{"formula": "clean Si(001)-2×1 with rebonded SB steps", "case": "reaction Si3H8(g) → SiH(SiH3)2* + H* (dissociative adsorption) at two neighbouring rebonded atoms at a step's foot (bare Si and bare Si), 4.73 nm² cell", "xc": "transition-state theory on HSE06-D3(BJ)//r²SCAN+rVV10", "remark": "r2SCAN+rVV10 missed its lab check on barriers; other bonds change too; the steps were kept buckled, though a level form with spins is lower in some methods", "log10 of the number of barrier crossings per second per free site from the gas at 1 Torr, 1000 °C": 4.5, "log10 of the rate constant in s⁻¹ from the adsorbed state at 400 °C": 11.4, "log10 of the rate constant in s⁻¹ from the adsorbed state at 600 °C": 11.7, "log10 of the rate constant in s⁻¹ from the adsorbed state at 800 °C": 11.9, "log10 of the rate constant in s⁻¹ from the adsorbed state at 1000 °C": 12.0}
{"formula": "single-silanol-terminated (101) surface of α-cristobalite SiO₂ with a hydroxyl density of 4.9 nm⁻²", "case": "etch step (*O)3GeF + H2O(g) → (*O)2GeF(OH) + *OH (H2O breaking the Ge-O back bond; Ge in place of the reacting Si atom), 1.63 nm² slab model", "xc": "transition-state theory on RPBE//r²SCAN+rVV10", "remark": "r2SCAN+rVV10 missed its lab check on barriers; a higher saddle may lie on the way", "decadic logarithm of the barrier-crossing frequency per vacant site in s⁻¹ from the gas at 1 Torr and 25 °C": -17.0, "decadic logarithm of the barrier-crossing frequency per vacant site in s⁻¹ from the gas at 1 Torr and 250 °C": -9.0, "decadic logarithm of the barrier-crossing frequency per vacant site in s⁻¹ from the gas at 1 Torr and 600 °C": -4.6, "log10 of the rate constant in s⁻¹ for reaction from the adsorbed state at 25 °C": -11.4, "log10 of the rate constant in s⁻¹ for reaction from the adsorbed state at 250 °C": -1.4, "log10 of the rate constant in s⁻¹ for reaction from the adsorbed state at 600 °C": 3.8}